formula & space group & system & theory & result \\
\hline
Be1 Mg1 O4 Si1 & Pnma, orthorhombic & temperature: 300 & r²SCAN & lattice thermal conductivity along the c axis at 300 K (BTE, r2SCAN) 27.01 W/mK \\
Ga1 Pt1 Se3 & P-3m1, trigonal & temperature: 300 & r2SCAN+rVV10 & lattice thermal conductivity along the c axis at 300 K (BTE, r2SCAN) 0.77 W/mK \\
Er1 Lu1 O4 & Cm, monoclinic & temperature: 300 & r²SCAN & lattice thermal conductivity along the c axis at 300 K (BTE, r2SCAN) 17.05 W/mK; relative increase in r²SCAN κ_lat at T = 300 K on removing phonon-isotope scattering 0.5 % \\
Al2 Ga1 K1 P4 Sn1 & P6₃mc, hexagonal & temperature: 300 & r2SCAN+rVV10 & lattice thermal conductivity along the c axis at 300 K (BTE, r2SCAN) 2.30 W/mK \\
Al1 As1 Be4 Se4 & I-4, tetragonal & temperature: 300, grain: 20 & r²SCAN & lattice thermal conductivity along the c axis at 300 K (BTE, r2SCAN) 42.08 W/mK \\
Ag2 Cd1 Si1 Te4 & I-42m, tetragonal & temperature: 300 & r2SCAN+rVV10 & lattice thermal conductivity along the c axis at 300 K (BTE, r2SCAN) 0.61 W/mK \\
CsGe7P15 & R3m & temperature: 300 & r2SCAN+rVV10 & lattice thermal conductivity along the c axis at 300 K (BTE, r2SCAN) 7.69 W/mK \\
hexagonal antiperovskite Ba3SbN & P63/mmc & temperature: 300 & r2SCAN+rVV10 & lattice thermal conductivity along the c axis at 300 K (BTE, r2SCAN) 2.63 W/mK \\
KHf2Pt2BiSb2 & P3m1 & temperature: 300 & r²SCAN & lattice thermal conductivity along the c axis at 300 K (BTE, r2SCAN) 0.59 W/mK \\
Ag1 Cd1 Li1 Se4 Sn1 & Pc, monoclinic & temperature: 300 & r²SCAN & lattice thermal conductivity along the c axis at 300 K (BTE, r2SCAN) 1.33 W/mK \\
Sr3LuBi3 & P213 & temperature: 300 & r2SCAN+rVV10 & lattice thermal conductivity along the c axis at 300 K (BTE, r2SCAN) 0.62 W/mK \\
β-HfB₂O₅ & - & temperature: 300 & r²SCAN & lattice thermal conductivity along the c axis at 300 K (BTE, r2SCAN) 13.70 W/mK \\
Al2 C2 Ca3 O2 & R-3m, rhombohedral & temperature: 300, grain: 20 & r²SCAN & lattice thermal conductivity along the c axis at 300 K (BTE, r2SCAN) 10.74 W/mK \\
Be2 F7 Ga1 & R-3, rhombohedral & temperature: 300, grain: 20 & r²SCAN & lattice thermal conductivity along the c axis at 300 K (BTE, r2SCAN) 4.11 W/mK \\
Al3 Cd1 Cu1 Sb2 Te3 & Imm2, orthorhombic & temperature: 300 & r2SCAN+rVV10 & lattice thermal conductivity along the c axis at 300 K (BTE, r2SCAN) 2.23 W/mK \\
LiZr2Rh2CuPbSn & R3m & temperature: 300 & r2SCAN+rVV10 & lattice thermal conductivity along the c axis at 300 K (BTE, r2SCAN) 1.29 W/mK \\
Er2 Hf1 S5 & C2/m, monoclinic & temperature: 300 & r2SCAN+rVV10 & lattice thermal conductivity along the c axis at 300 K (BTE, r2SCAN) 5.94 W/mK \\
Ir1 Mn1 Si3 & Pbcn, orthorhombic & temperature: 300 & r²SCAN & lattice thermal conductivity along the c axis at 300 K (BTE, r2SCAN) 5.43 W/mK \\
Zn2SiO4 & I-42d & temperature: 300 & r²SCAN & lattice thermal conductivity along the c axis at 300 K (BTE, r2SCAN) 11.12 W/mK; r2SCAN lattice thermal conductivity to linear CTE ratio κL/α at 300 K 4.65 MW/m \\
Al1 Na3 Nb2 O6 & R-3m, rhombohedral & temperature: 300 & r²SCAN & lattice thermal conductivity along the c axis at 300 K (BTE, r2SCAN) 4.44 W/mK \\
ordered TlGa₁.₅Al₁.₅Te₅ & R32, rhombohedral & temperature: 300 & r²SCAN & lattice thermal conductivity along the c axis at 300 K (BTE, r2SCAN) 0.62 W/mK \\
Ni1 Pt4 S5 & P4₂/mmc, tetragonal & temperature: 300 & r²SCAN & lattice thermal conductivity along the c axis at 300 K (BTE, r2SCAN) 13.74 W/mK \\
zinc blende GeC & - & temperature: 300 & r²SCAN & lattice thermal conductivity along the c axis at 300 K (BTE, r2SCAN) 286.77 W/mK; relative increase in r²SCAN κ_lat at T = 300 K on removing phonon-isotope scattering 308.8 % \\
Be6 O8 Si1 & Pmn2₁, orthorhombic & temperature: 300 & r²SCAN & lattice thermal conductivity along the c axis at 300 K (BTE, r2SCAN) 120.11 W/mK \\
Al2 Ge4 O11 & P-1, triclinic & temperature: 300 & r2SCAN+D4 & lattice thermal conductivity along the c axis at 300 K (BTE, r2SCAN) 2.63 W/mK \\
AgZnGaS3 & Cm & - & r²SCAN & lattice thermal conductivity along the c axis at 300 K (BTE, r2SCAN) 2.77 W/mK \\
K1 O6 Sr1 Ta1 Ti1 & F-43m, cubic & temperature: 300, grain: 20 & r²SCAN & lattice thermal conductivity along the c axis at 300 K (BTE, r2SCAN) 3.02 W/mK \\
Br2 Cs1 Lu1 O3 Se1 & P2₁/c, monoclinic & temperature: 300 & r²SCAN & lattice thermal conductivity along the c axis at 300 K (BTE, r2SCAN) 0.22 W/mK \\
Ag2MgSnTe4 & I-42m & temperature: 300 & r²SCAN & lattice thermal conductivity along the c axis at 300 K (BTE, r2SCAN) 1.04 W/mK \\
C2 Hf1 N5 Nd1 Si4 & Cc, monoclinic & temperature: 300 & r²SCAN & lattice thermal conductivity along the c axis at 300 K (BTE, r2SCAN) 3.52 W/mK \\
Ga2 Na1 Te3 Tl1 & C2/m, monoclinic & temperature: 300 & r2SCAN+rVV10 & lattice thermal conductivity along the c axis at 300 K (BTE, r2SCAN) 0.74 W/mK \\
Ba1 La3 Lu1 O13 Si3 & P6₃, hexagonal & temperature: 300 & r²SCAN & lattice thermal conductivity along the c axis at 300 K (BTE, r2SCAN) 2.45 W/mK \\